Ca-Al-Sn compound Ca$_{2}$AlSn (space group P2$_{1}$/m) by DFT (r2SCAN) => absorption of a small sphere in water (400 to 700 nm) 16 μm²/μm³, absorption of a small sphere in water (700 to 1350 nm) 5.3 μm²/μm³
RbSrRhO$_{3}$ (rubidium strontium rhodium oxide) (space group C2/m) by DFT (r2SCAN) => energy of formation -1.77 eV/atom
CoVSe$_{2}$ (cobalt vanadium selenide) (space group P$\bar{4}$m2) by r2SCAN+rVV10 => bulk modulus 32 GPa
NaAgMnTe$_{2}$ (sodium silver manganese telluride) (space group P3m1) by r2SCAN+rVV10 => gap slope with pressure -49.3 meV/GPa, calculated gap slope with log volume 1.55 eV, log moment slope with log volume 0.07, hydrostatic bulk modulus 31.5 GPa
LiHg$_{2}$GaS$_{4}$ (lithium mercury gallium sulfide) (space group I$\bar{4}$2m) by r2SCAN shifted to the HSE06 gap => refractive index at 589 nm (across c) 2.76, refractive index at 589 nm (along c) 2.72
SrCaMgAsP (space group Cmc2$_{1}$) by hybrid DFT (HSE06) => calculated least direct gap 1.97 eV, calculated band gap with spin-orbit coupling 1.73 eV
Zn$_{3}$In$_{2}$O$_{6}$ (zinc indium oxide) (space group P1) by DFT (r2SCAN) => electron density of states mass 0.20 m_e, effective density of conduction states at 300 K 2.2e+18 per cm³, distance to the next conduction band 1.35 eV, hole mass 2.1 m_e, hole density of states mass 3.9 m_e, effective density of valence states at 300 K 1.9e+20 per cm³
ZnTe6O13 (space group R-3) by DFT (r2SCAN) => mean Bader basin volume (Zn) 9.2 Å³, mean Bader basin volume (Te) 16.5 Å³, mean Bader basin volume (O) 13.8 Å³
CuSe2 (space group C2/m) by DFT (r2SCAN) => resistivity times mean free path along worst axis 75.6 ×10⁻¹⁶ Ω m²
SrWN$_{3}$ (strontium tungsten nitride) (space group P1) by DFT (r2SCAN) => elastic constant (C44) 50.3 GPa, elastic constant (C55) 71.9 GPa, elastic constant (C66) 63.1 GPa, elastic constant (C14) 6.6 GPa, elastic constant (C15) 17.8 GPa, elastic constant (C16) 6.0 GPa
Mg-Au-Al compound MgAu$_{7}$Al$_{2}$ (space group I4/mmm) by DFT (r2SCAN) => interband ε2 (0.5 eV) 47, interband ε2 (0.75 eV) 50, interband ε2 (1 eV) 67, interband ε2 (1.25 eV) 40, interband ε2 (1.5 eV) 23, interband ε2 (2 eV) 11
Ca-Mg-Rh compound CaMgRh (space group Imma) by DFT (r2SCAN) => electrons per atom (filled shells, Rh 4d) 9.0, band centre from the Fermi level (filled shells, Rh 4d) -1.82 eV